DFT results

crystal; symmetry; system; theory; V/N [Å3/atom]
C4Cl6; C2/m; external pressure of 3 GPa; PET-MAD-S 1.6+D3(BJ) (machine-learned potential); 19
V3WGe8; Immm; -; PBEsol; 14
TaAlSi; P3112; -; PET-OMat-S (machine-learned potential); 16
Al2AgAuO4; P-6m2; -; SevenNet-l3i5 (machine-learned potential); 11
Li2HCl; R-3m; (0001) plane strained biaxially by +2%; WC; 13
Li2NbVTe4; P-6m2; -; r2SCAN; 22
La3RuGa; Fmmm; -; PBEsol; 25
In4As3PS4; Cm; -; PBEsol; 21